DFT results

Task: estimate the r2SCAN + spin-orbit coupling result for Ge(BF4)2 (C2/m, monoclinic).
Answer: spin splitting of the valence band 0.00 meV, spin-splitting coefficient α_VB 0.00 eV Å, spin-orbit-induced spin splitting in the conduction band 0.00 meV and linear spin-splitting coefficient of the conduction band 0.00 eV Å

Task: estimate the r2SCAN + spin-orbit coupling result for orthorhombic LiTiO(PO4).
Answer: spin splitting of the valence band 0.00 meV, spin-splitting coefficient α_VB 0.00 eV Å, spin-orbit-induced spin splitting in the conduction band 0.00 meV and linear spin-splitting coefficient of the conduction band 0.00 eV Å

Q: What does r2SCAN + spin-orbit coupling give for RaWN3 (C2/m, monoclinic)?
A: The spin splitting of the valence band is 0.00 meV, the spin-splitting coefficient α_VB is 0.00 eV Å, the spin-orbit-induced spin splitting in the conduction band is 0.00 meV and the linear spin-splitting coefficient of the conduction band is 0.00 eV Å.

Task: estimate the r2SCAN + spin-orbit coupling result for C20H30Br2Th (Fmm2, orthorhombic).
Answer: spin splitting of the valence band 3 meV and spin-orbit-induced spin splitting in the conduction band 17 meV